Simulation summary

| crystal | system | functional | remark | result |
|---|---|---|---|---|
| α-Al2O3 | (Ca(Al)–Si(Al)) defect complex, net charge -2 e | r2SCAN meta-GGA | such values missed their lab check, which had only other elements | initial-state shift in Al 2p core-electron binding energy (ΔCEBE) from its perfect-crystal value, for a single atom 2.9 Å from the defect center -0.77 eV; initial-state shift in Al 2p core-electron binding energy (ΔCEBE) from its perfect-crystal value, for a single atom 3.5 Å from the defect center -1.27 eV |
| wurtzite AlN | (Li(Al)–V(N)) defect complex, net charge -1 e | r2SCAN meta-GGA | such values missed their lab check, which had only other elements | initial-state E_B(defective) − E_B(pristine) for Al 2p, averaged over 3 atoms 2.4 Å from the defect center 0.15 eV; initial-state E_B(defective) − E_B(pristine) for Al 2p, averaged over 4 atoms 3.2 Å from the defect center -0.76 eV; initial-state E_B(defective) − E_B(pristine) for Al 2p, averaged over 2 atoms 3.6 Å from the defect center -0.74 eV; initial-state E_B(defective) − E_B(pristine) for Al 2p, averaged over 2 atoms 3.8 Å from the defect center -0.79 eV |